{"formula": "gallium aluminum oxide GaAl3O6", "sg": "R32", "xc": "PBE", "remark": "doubtful: it includes the strain energy of another functional's geometry", "energy relative to the R3 order [meV/atom]": 0.519}